Computed values

Mo substituting for Si at the (113) twin boundary in C54 TiSi2, one solute atom per 0.72 nm², with a the shortest axis and c the longest
functional: r2SCAN meta-GGA
remark: not checked against measurements; the fracture surfaces are metastable; may depend strongly on the coverage
ΔW_sep per solute atom (Rice-Wang), solute at the most stable site of either fracture surface, negative for embrittlement: 0.65 eV
change in work of separation per unit area (solute at its most stable site on either fracture surface): 0.15 J/m²
ΔE_seg,surf vs substitutional site in bulk TiSi₂, most stable site on either fracture surface, negative if bound: -1.27 eV

bare Ru(0001) surface, band of the symmetric Ru-C stretch of CH3 bonded to three Ru (2 modes per cell) at the reacting site before the step AlMe2* → AlMe* + Me* (earlier: AlMe3 monomer dissociates at its bond to Me), cell area 1.0 nm²
functional: r²SCAN+rVV10
remark: such values missed their lab check in r2SCAN+rVV10; one Me had left the Al atom beforehand, which the equation doesn't show; other bonds also changed, which the equation doesn't show
intensity-weighted ⟨ν̃_harm⟩: 383 cm⁻¹
harmonic frequency ω of the deuterated analog (D for H): 360 cm⁻¹

gaseous Rh(NH2)(OAc)2, name: bis(acetato)(amido)rhodium
functional: G0W0@ωB97X-D3(BJ)//ωB97X-D3(BJ)
remark: not checked against measurements
binding energy of occupied level 19 counted down from the HOMO, degenerate levels counted once: 30.0 eV
binding energy of occupied level 20 counted down from the HOMO, degenerate levels counted once: 33.2 eV

Rh adatom on W(100)
functional: transition-state theory on PBEsol with r²SCAN+rVV10's prefactor
remark: the same calculation in r2SCAN+rVV10 missed its lab check on barriers; the prefactor is assumed, and may be tenfold off
single-path rate of place exchange between adatom and surface atom at 25 °C: 1.9e-12 s⁻¹
single-path rate of place exchange between adatom and surface atom at 100 °C: 1.2e-07 s⁻¹
single-path rate of place exchange between adatom and surface atom at 250 °C: 0.039 s⁻¹
single-path rate of place exchange between adatom and surface atom at 400 °C: 44 s⁻¹

Hf1 O2 (space group #29), Si_Hf-Mg_Hf, charge state -3, C1 symmetry
functional: RPBE at r²SCAN's lattice
average distance between the defect Si atom and 3 neighboring O atoms: 1.703 angstrom

bilayer of WSiGeN4 (N-Ge-N-W-N-Si-N from the bottom) on WSi2N4 in AbBcBbA CaAbAaC stacking, stacking order: bottom → top, anions: uppercase, in-plane lattices: strained to match
functional: optB86b-vdW
remark: not checked against measurements
absolute VBM position (referenced to the vacuum above): -4.775 eV
vacuum-aligned CBM (top-side vacuum reference): -3.363 eV

Mo(NH₃)P(PF₃)* dissociation to Mo(NH₃)(PF₃)* and P* on the Mo/N termination of β-Mo₂N(001)
functional: optB88-vdW//rev-vdW-DF2
remark: this method puts whole depositions too far uphill
reaction energy with each species adsorbed separately: 0.49 eV

amorphous InZnO_x (In/Zn = 1/2), Zn atom (bonded to 5 O; 3.01 Å from the defect) at an O vacancy holding one H (charge -1; as H on metal; the missing O was bonded to 3 In and 2 Zn; nearest metals In at 1.8 Å, Zn at 2.1 Å, In at 2.3 Å, In at 2.8 Å and Zn at 2.9 Å)
functional: r2SCAN meta-GGA
remark: such values missed their lab check; a learned potential made the glass; it may ionize in a larger cell; metals trap two of the electrons, and in HSE06 such forms are almost never as stable as charge +1
⁶⁷Zn NQCC (C_Q): -9.4 MHz
η (EFG): 0.53

amorphous InGaO_x (In/Ga = 3/1), O atom (bonded to 3 In and 1 Ga; 2.47 Å from the defect) at interstitial H (charge +1; as a hydroxyl; nearest metals Ga at 2.5 Å, In at 2.5 Å, In at 2.6 Å, In at 2.6 Å and In at 3.1 Å)
functional: r2SCAN meta-GGA
remark: such values missed their lab check; a learned potential made the glass
electric quadrupole coupling constant C_Q of the O-17 nucleus: -2.75 MHz
η (EFG): 0.70

near-interface O vacancy at Al₂O₃ on cation-terminated In₀.₅Ga₀.₅As(001), 1.0 Å into the amorphous Al2O3 from interface 1, the upper cation-terminated (001) face of In0.5Ga0.5As against Al2O3, total charge 0, reaction: the O vacancy + H2 → 2 H on its cations
functional: HISS + transition-state theory with a kT/h prefactor
remark: one path at one site in one model; not checked against measurements
base-10 logarithm of the zero-point-corrected forward rate in s⁻¹ at 125 °C: 8.0
base-10 logarithm of the zero-point-corrected forward rate in s⁻¹ at 400 °C: 10.2
log10 of the backward rate constant in s⁻¹, including ZPE correction, at 125 °C: -10.7
log10 of the backward rate constant in s⁻¹, including ZPE correction, at 400 °C: -0.8

vacant O site near the amorphous HfO₂/monolayer WS₂ interface, 3.2 Å into the amorphous HfO2 from interface 1, total charge 0, reaction: among the atoms of the O vacancy + H2, a step that breaks Hf-H and forms Hf-H
functional: HSE06+D3(BJ)
remark: one path at one site in one model; a more direct path may be much lower; a doubtful saddle; no saddle lies above both ends; not checked against measurements
apparent activation energy relative to the separated neutral site and gas-phase H₂: -0.45 eV

a-SiO₂ (1 OH per 6 Si, Si₃₆O₇₅H₆ supercell), reaction Si-OH + HBr → Si-Br + H2O of one molecule with one Si-OH bond, local geometry of one 1.61 Å bond selected for an energetically low transition state: target Si linked to 4 O, outgoing O to 1 H and 1 Si at 125° relative to the reacting bond
functional: PBE0-D3(BJ) on r²SCAN+rVV10 geometries
remark: the glass is a bond-switching model; the highest of 2 saddles
theoretical zone-center band gap of the transition-state supercell: 6.71 eV

amorphous InGaO_x (In/Ga = 1/5), 15 O atoms (those within 4 Å of the defect) at an O vacancy (charge 0; the missing O was bonded to 3 Ga; nearest metals Ga at 1.9 Å, Ga at 2.2 Å, Ga at 2.4 Å, Ga at 2.6 Å and Ga at 3.9 Å)
functional: r2SCAN meta-GGA
remark: not checked against measurements; a learned potential made the glass
site-averaged initial-state O 1s CLBE shift relative to the same sites without the defect: 0.07 eV

Al1 As1, Vac_Al-Te_As, ground-state configuration in each charge state
functional: r2SCAN meta-GGA
remark: the spin is unsure; not checked against measurements
(0/-) acceptor level above the valence band: 0.58 eV
pressure derivative of the (0/-1) level position above the valence-band maximum: -12 meV/GPa
∂(E_CBM − ε(0/-1))/∂P: -7 meV/GPa

amorphous Ga-Zn oxide (Ga:Zn = 1:1), O atom (bonded to 1 Ga and 3 Zn at 1.88 to 2.27 Å), defect-free, quenched sample 5
functional: r2SCAN meta-GGA
remark: such values missed their lab check; a learned potential made the glass
electric quadrupole coupling constant C_Q of the O-17 nucleus: -3.76 MHz
η (EFG): 0.17

gas-phase ligand exchange PtH(CH3)2Cp + BH3 → PtH2(CH3)Cp + BH2CH3
functional: transition-state theory with Eckart tunneling on ωB97M-V//ωB97X-D3(BJ)
remark: not checked against measurements; a lower saddle may exist
log10 of the bimolecular rate constant in cm³/(molecule·s) at 100 °C (high-pressure limit): -23.7
log10 of the bimolecular rate constant in cm³/(molecule·s) at 200 °C (high-pressure limit): -21.6
log10 of the bimolecular rate constant in cm³/(molecule·s) at 300 °C (high-pressure limit): -20.2
log10 of the bimolecular rate constant in cm³/(molecule·s) at 400 °C (high-pressure limit): -19.2